With AM05, we obtain for Fe5Co4Pd (P4/mmm) a near-Fermi-level density of states (DOS, window half-width ≈ 0.4 eV) of 0.865 states/eV per atom, a spin polarization near EF of -64.00 % and a max. atomic spin moment ms of 2.895 μB. With r²SCAN, we obtain for neutral N at an interstitial site (N_i) in IrSi2 (Fm-3m) (cell size N_atoms = 48) a near-Fermi-level density of states (DOS, window half-width ≈ 0.4 eV) of 0.318 states/eV per atom. With r2SCAN+SOC, we obtain for Ru5Pt (P-6m2) ((0001) biaxial strain, ε∥ = +1.5%) a near-Fermi-level density of states (DOS, window half-width ≈ 0.4 eV) of 0.942 states/eV per atom. With rSCAN, we obtain for ordered Zr0.75Ti0.25Si (Pm) a near-Fermi-level density of states (DOS, window half-width ≈ 0.4 eV) of 0.322 states/eV per atom. Calculations on Sb substituting for Mo in TaWMo2Se8 (P-6m2) (16.7% Sb) with PBE+D3(BJ) yield a near-Fermi-level density of states (DOS, window half-width ≈ 0.4 eV) of 0.288 states/eV per atom. Calculations on CaPtGa (Pnma) with LDA yield a near-Fermi-level density of states (DOS, window half-width ≈ 0.4 eV) of 0.538 states/eV per atom. Calculations on Pt5AgCu3Al3 (P2/m) with PBE yield a near-Fermi-level density of states (DOS, window half-width ≈ 0.4 eV) of 0.218 states/eV per atom. Calculations on neutral interstitial B (B_i) in AlB2-type ZrB2 (P6/mmm) (cell size N_atoms = 24) with LDA yield a near-Fermi-level density of states (DOS, window half-width ≈ 0.4 eV) of 0.158 states/eV per atom. With SCAN, we obtain for Bi at the Sn position (Bi_Sn) in cubic Mg2Sn (1/8 substitution) a near-Fermi-level density of states (DOS, window half-width ≈ 0.4 eV) of 0.135 states/eV per atom. With r²SCAN, we obtain for WSiC2 (P63mc) a near-Fermi-level density of states (DOS, window half-width ≈ 0.4 eV) of 0.415 states/eV per atom. Calculations on Zn at the Co position (Zn_Co) in RuCoAl2 (R-3m) (1/8 substitution) with LDA yield a near-Fermi-level density of states (DOS, window half-width ≈ 0.4 eV) of 0.483 states/eV per atom. Calculations on Pt5Ga3 (Cmmm) with PBEsol yield a near-Fermi-level density of states (DOS, window half-width ≈ 0.4 eV) of 0.306 states/eV per atom. With revPBE, we obtain for the (11-20) surface of SiC (P63/mmc) (5.7 Å film) (remark: doubtful) a near-Fermi-level density of states (DOS, window half-width ≈ 0.4 eV) of 0.088 states/eV per atom. Calculations on La at the Ba position (La_Ba) in EuGe2-type BaSi2 (1/9 substitution) with LDA yield a near-Fermi-level density of states (DOS, window half-width ≈ 0.4 eV) of 0.360 states/eV per atom. Calculations on a neutral Co-on-P antisite (next to 3 Co and 2 Ni) in Co3Ni3P2As4 (Cm) (24-atom cell) with PBE yield a near-Fermi-level density of states (DOS, window half-width ≈ 0.4 eV) of 0.579 states/eV per atom, a spin polarization near EF of -19.25 %, a net spin magnetic moment per cell of 3.281 μB and a max. atomic spin moment ms of 1.801 μB. Calculations on In at the Sn position (In_Sn) in SnPtTe4 (P2/m) (1/4 substitution) with PBE+D3(BJ) yield a near-Fermi-level density of states (DOS, window half-width ≈ 0.4 eV) of 0.382 states/eV per atom. With r²SCAN, we obtain for Mn2PtNi5 (P4/mmm) a near-Fermi-level density of states (DOS, window half-width ≈ 0.4 eV) of 0.637 states/eV per atom, a spin polarization near EF of -28.65 % and a max. atomic spin moment ms of 3.715 μB. Calculations on W at the Nb position (W_Nb) in VNbO4 (I41md) (16.7% W doping) with r²SCAN yield a near-Fermi-level density of states (DOS, window half-width ≈ 0.4 eV) of 0.215 states/eV per atom, a spin polarization near EF of 92.93 %, a net spin magnetic moment per cell of 13 μB and a max. atomic spin moment ms of 1.599 μB. Calculations on a neutral vacancy on the Ag sublattice (V_Ag) in Al3Ag (Pm-3m) (cell size N_atoms = 32) with TPSS (remark: doubtful) yield a near-Fermi-level density of states (DOS, window half-width ≈ 0.4 eV) of 0.389 states/eV per atom. With rev-vdW-DF2, we obtain for a neutral Mo-on-Se antisite defect (Mo_Se) in MoOSe (P213) (cell size N_atoms = 24) (remark: doubtful: the average over energy may be far from the value at the Fermi level itself, and can even change the other way) a near-Fermi-level density of states (DOS, window half-width ≈ 0.4 eV) of 0.800 states/eV per atom. Calculations on Ga substituting for Ni (next to 6 Cu and 6 Ni) in CoNi2Cu3 (P3m1) (25% Ga) with PBEsol (remark: doubtful) yield a near-Fermi-level density of states (DOS, window half-width ≈ 0.4 eV) of 0.803 states/eV per atom, a spin polarization near EF of -47.22 % and a net spin magnetic moment per cell of 4.477 μB. Calculations on Co3Fe3P4 (Pmm2) with LDA yield a near-Fermi-level density of states (DOS, window half-width ≈ 0.4 eV) of 0.958 states/eV per atom, a spin polarization near EF of -49.46 % and a max. atomic spin moment ms of 1.377 μB. With PBEsol, we obtain for LaPt4In (I-4m2) ((001) biaxial strain, ε∥ = +1%) a near-Fermi-level density of states (DOS, window half-width ≈ 0.4 eV) of 0.440 states/eV per atom. Calculations on RuO2 (I41/amd) with MS2 yield a near-Fermi-level density of states (DOS, window half-width ≈ 0.4 eV) of 0.598 states/eV per atom.